First-principles data

MoTe2, sheet by DFT (PBE) -> E_vac − E_VBM 4.89 eV
PdTe2, sheet by DFT (PBEsol) -> E_vac − E_VBM 5.19 eV
SnPtSe4, sheet by DFT (r2SCAN) -> E_vac − E_VBM 5.79 eV
PtO2, sheet by DFT (PBEsol) -> E_vac − E_VBM 6.90 eV